Calculated properties

Calculations on PrZrCl₇ (praseodymium zirconium chloride) (P2₁/c) with r2SCAN+rVV10 (remark: 4f moments left out) yield a net moment of 0.00 μB/atom.